Simulation summary

r²SCAN+U+rVV10 run on AlMoF6 [R32] finished: bulk modulus = 48 GPa